Simulation summary

When AlInGa₂Sb₄ in #156 ((1+1) SL) is calculated with MACE-MPA-0 (machine-learned potential), the bulk modulus K is 47 GPa.